Calculated properties

Q: What does optB86b-vdW give for a bilayer of α-In2Se3 (fourfold side down) on α-In2Se3 (fourfold side up) midway between AcBbA BcCaB and AcBbA CaAbC stacking (sites lettered from the bottom, anions in capitals) (remark: not checked against measurements; a layer's own planes slip at some shifts, so it may keep its form only by symmetry; sensitive to the choice of valence shells)?
A: The energy relative to AcBbA BcCaB stacking is 20.89 meV per unit cell and the interlayer spacing between the facing atomic planes is 3.167 Å.